Simulation summary

DFT (r2SCAN) gives spinel zinc gallate in Fd3̄m a formation enthalpy of -2.04 eV atom⁻¹.

DFT-LDA gives NiZnAl in P42/mmc a formation enthalpy of -0.36 eV atom⁻¹.

r²SCAN+rVV10 gives cubic ZrFe₄Au in F4̄3m (remark: doubtful: it includes the strain energy of another functional's geometry) a formation enthalpy of -0.16 eV atom⁻¹.

MS0 predicts that hexagonal FrScTe₂ in P6₃/mmc has a formation enthalpy of -1.33 eV atom⁻¹.

SCAN predicts that tetragonal Ir₅CuAl₄ in P4/mmm (remark: doubtful: it includes the strain energy of another functional's geometry) has a formation enthalpy of -0.93 eV atom⁻¹.

PET-OMAD-S (machine-learned potential) gives TiIrRhCu in Pmmm a formation enthalpy of -0.55 eV atom⁻¹.

DFT (r2SCAN) gives Zr3NbC4 in Cmmm a formation enthalpy of -0.99 eV atom⁻¹.

r²SCAN+rVV10 predicts that Ni3Zn3Si in R-3m has a formation enthalpy of -0.24 eV atom⁻¹.

rSCAN predicts that tetragonal LuScCu₂O₂Se₂ in P4mm (remark: doubtful: it includes the strain energy of another functional's geometry) has a formation enthalpy of -2.07 eV atom⁻¹.

DFT (PBEsol) predicts that hexagonal HfMoC₂ in P6₃/mmc has a formation enthalpy of -0.64 eV atom⁻¹.

DFT (r2SCAN) gives BeCd3S4 in I-42m a formation enthalpy of -0.90 eV atom⁻¹.

MS2 gives tetragonal Na₂LiSbSe₄ in I4̄ (remark: doubtful: it includes the strain energy of another functional's geometry) a formation enthalpy of -0.80 eV atom⁻¹.

SCAN gives monoclinic hafnium diselenide in P2₁/c (remark: doubtful: it includes the strain energy of another functional's geometry) a formation enthalpy of -1.32 eV atom⁻¹.

DFT-LDA predicts that CaCl2-type RuO2 in Pnnm (remark: doubtful: it includes the strain energy of another functional's geometry) has a formation enthalpy of -1.41 eV atom⁻¹. When RuO2 (P42/mnm) is measured, the formation enthalpy is -305 kJ/mol.

hybrid DFT (HSE06) gives tetragonal BaRh₂GeAs in I4mm a formation enthalpy of -0.97 eV atom⁻¹.

DFT (r2SCAN) predicts that tetragonal Ti₄Al in I4/m has a formation enthalpy of -0.19 eV atom⁻¹.